Crystal; Case; Method; Remark; ν_harm(¹⁵N) − ν_harm(¹⁴N) for substitution of one N at a distance of 1.67 Å from the defect Be [1/cm]
hexagonal GaN; Be-Al pair (Beᵢ–Al(Ga)), charge +2, Cs symmetry, local vibrational mode: the highest of 10 found about its light atoms; DFT-r2SCAN; further local modes may be missing; -3.7